{"compound": "CoRh4ZnGa2", "space_group": "P4/mmm", "method": "r2SCAN meta-GGA", "Co–Rh nearest-neighbor distance [Å]": 2.58, "Rh–Ga nearest-neighbor distance [Å]": 2.58, "Rh–Zn nearest-neighbor distance [Å]": 2.59}
{"compound": "C8H10BaN2O7", "space_group": "C2/c", "method": "r²SCAN+rVV10", "O–H nearest-neighbor distance [Å]": 0.98, "C–H nearest-neighbor distance [Å]": 1.09, "C–O nearest-neighbor distance [Å]": 1.24, "C–N nearest-neighbor distance [Å]": 1.34, "Ba–O nearest-neighbor distance [Å]": 2.76}
{"compound": "Na2Al2O(BO3)2", "space_group": "Cc", "method": "r2SCAN meta-GGA", "B–O nearest-neighbor distance [Å]": 1.37, "Al–O nearest-neighbor distance [Å]": 1.73, "Na–O nearest-neighbor distance [Å]": 2.35}
{"compound": "Sr3Lu(BO3)3", "space_group": "R-3", "method": "r2SCAN meta-GGA", "B–O nearest-neighbor distance [Å]": 1.36, "Lu–O nearest-neighbor distance [Å]": 2.18, "Sr–O nearest-neighbor distance [Å]": 2.48}